Simulation summary

through-layer Se divacancy on neighbouring sites of the two faces of free-standing single-layer 1T-ZrSe2; HSE06 (remark: a shallow level, mostly set by the cell's size; depends on the cell's size; the same atoms are lower as another defect; such values missed their lab check); (+1/0) CTL above the VBM: 1.02 eV; (+1/0) CTL below the CBM: 0.18 eV; ε(+1/0) − E_vac: -5.16 eV
the gas-phase dissociative electron attachment e⁻ + InMe(dmae) → InMe⁻ + dmae, dmae: 2-dimethylaminoethoxo; PBE0-D3(BJ)//ωB97X-D3(BJ) (remark: not checked against measurements); 0 K thermochemical limit for the reaction: 2.00 eV